First-principles data

formula	space group	method	result
Cs$_{2}$Mn$_{3}$S$_{4}$	#21	r2SCAN+rVV10	hole eff. mass (b direction) 1.3 m₀; hole effective mass along the a axis 2.0 m₀; hole effective mass along c 3.0 m₀
BaSiTe$_{3}$	#2	r2SCAN+rVV10	effective hole mass along a direction 17 degrees from the crystallographic b axis 0.32 m₀; hole mass m$_{h}$ at 17 degrees from [1$\bar{1}$1] 1.1 m₀; hole mass m$_{h}$ at 16 degrees from [10$\bar{1}$] 4.8 m₀
GeI$_{3}$Rb	#62	r2SCAN+rVV10	hole eff. mass (b direction) 0.68 m₀; hole effective mass along the a axis 1.0 m₀; hole effective mass along c 1.3 m₀
CaClLiMoO$_{4}$	#11	DFT-r2SCAN	hole eff. mass (b direction) 6.5 m₀; hole effective mass along the a axis 15 m₀; effective mass of holes along c* 34 m₀
O$_{9}$Te$_{2}$V$_{2}$	#43	DFT-r2SCAN	hole effective mass along the a axis 1.9 m₀; hole effective mass along c 3.8 m₀; hole eff. mass (b direction) 16 m₀
F$_{5}$RbSn	#15	DFT-r2SCAN	hole eff. mass (7° from a) 33 m₀
C$_{10}$H$_{7}$Br$_{2}$NO$_{2}$	#2	r2SCAN+rVV10	hole effective mass at 19 degrees from the crystallographic c direction 2.3 m₀; effective hole mass along a direction 20 degrees from the crystallographic b axis 6.1 m₀; hole effective mass at 5° from the normal to the bc plane 11 m₀
C24H34O2S2	P-1	r2SCAN+rVV10	hole eff. mass (4° from a) 4.6 m₀; hole effective mass at 10° from the normal to the ac plane 21 m₀
C$_{12}$H$_{12}$ClNO$_{2}$S$_{3}$	#2	r2SCAN+rVV10	hole effective mass along the a axis 2.8 m₀; hole mass 5° off the ab-plane normal 3.5 m₀; hole effective mass at 2° from the normal to the ac plane 23 m₀
F$_{5}$LiTl$_{4}$	#87	DFT-r2SCAN	hole effective mass m$_{h}$* in the (001) plane 1.4 m₀; hole effective mass along c 0.97 m₀
C$_{5}$H$_{7}$ClNO$_{4}$PZn	#14	r2SCAN+rVV10	hole eff. mass (b direction) 6.1 m₀; hole effective mass along the a axis 6.5 m₀
C$_{10}$H$_{9}$N$_{3}$	#2	r2SCAN+rVV10	hole mass m$_{h}$ at 4 degrees from [1$\bar{1}$$\bar{1}$] 4.9 m₀; hole mass m$_{h}$ at 10 degrees from [01$\bar{1}$] 16 m₀; hole eff. mass (10° from a) 24 m₀
CCl$_{5}$Pr$_{3}$	#15	r2SCAN+rVV10	hole mass 17° off the ab-plane normal 9.2 m₀; hole eff. mass (17° from a) 11 m₀; hole eff. mass (b direction) 11 m₀
Ba7In2Se6F8	C2/m	DFT-r2SCAN	hole eff. mass (b direction) 0.59 m₀; hole effective mass along c 3.5 m₀
C30H34O8	C2	r2SCAN+rVV10	hole effective mass along the a axis 3.0 m₀; hole eff. mass (b direction) 19 m₀
BeLi$_{2}$Se$_{4}$Si	#82	DFT-r2SCAN	hole effective mass m$_{h}$* in the (001) plane 0.89 m₀; hole effective mass along c 0.54 m₀
AuCl$_{2}$IRb$_{4}$	#10	r2SCAN+rVV10	hole eff. mass (b direction) 1.2 m₀; hole effective mass along the a axis 6.1 m₀
CdCl$_{6}$MnTl$_{2}$	#148	r2SCAN+U+rVV10	hole effective mass m$_{h}$* in the (001) plane 0.86 m₀; hole effective mass along c 0.82 m₀
CaNaO$_{4}$V	#63	DFT-r2SCAN	hole effective mass along the a axis 1.1 m₀; hole eff. mass (b direction) 6.1 m₀; hole effective mass along c 14 m₀
BaOSZn	#29	DFT-r2SCAN	hole effective mass along c 0.43 m₀; hole eff. mass (b direction) 2.7 m₀; hole effective mass along the a axis 24 m₀
MoTeSe	R3m	r2SCAN+rVV10	hole effective mass m$_{h}$* in the (001) plane 0.98 m₀; hole effective mass along c 1.6 m₀
CaGeO3	I41/a	DFT-r2SCAN	hole effective mass m$_{h}$* in the (001) plane 6.2 m₀; hole effective mass along c 16 m₀
CsRbSr2Bi2	P4mm	r2SCAN+rVV10	hole effective mass m$_{h}$* in the (001) plane 1.8 m₀; hole effective mass along c 0.82 m₀
AgHgPO4	Fdd2	DFT-r2SCAN	hole effective mass along the a axis 2.2 m₀; hole effective mass along c 3.7 m₀; hole eff. mass (b direction) 4.3 m₀
P2O3F4	Pcca	r2SCAN+rVV10	hole effective mass along the a axis 3.5 m₀; hole effective mass along c 4.3 m₀
AuBr$_{2}$Cl$_{2}$K$_{2}$	#69	r2SCAN+rVV10	hole eff. mass (b direction) 0.67 m₀; hole effective mass along c 5.3 m₀
CsO$_{9}$P$_{3}$Zn	#146	DFT-r2SCAN	hole effective mass m$_{h}$* in the (001) plane 5.8 m₀; hole effective mass along c 12 m₀
AuK$_{3}$P$_{2}$Rb$_{2}$	#194	r2SCAN+rVV10	hole effective mass m$_{h}$* in the (001) plane 2.2 m₀; hole effective mass along c 1.5 m₀
Cl$_{6}$Cu$_{2}$LiPd	#1	DFT-r2SCAN	hole mass 16° off the ab-plane normal 5.4 m₀; hole mass m$_{h}$ at 14 degrees from [110] 6.3 m₀; hole mass m$_{h}$ at 12 degrees from [1$\bar{1}$0] 15 m₀
BaPt2Se3	P41212	r2SCAN+rVV10	hole effective mass m$_{h}$* in the (001) plane 2.6 m₀; hole effective mass along c 2.7 m₀
CO$_{3}$RbTl	#12	DFT-r2SCAN	hole effective mass along the a axis 2.0 m₀; hole eff. mass (b direction) 2.2 m₀; effective mass of holes along c* 40 m₀
gamma-BH$_{4}$Na	-	DFT-r2SCAN	hole effective mass along the a axis 2.9 m₀; hole effective mass along c 3.5 m₀; hole eff. mass (b direction) 4.0 m₀